Computed values

Compound  Case  Method  Remark  Bader charge of the Au atom in charge state +2 [e]  Bader charge of the Au atom in charge state +1 [e]
hexagonal GeO2  Au replacing Ge (Au(Ge))  r²SCAN  this charge state isn't settled  0.81  1.14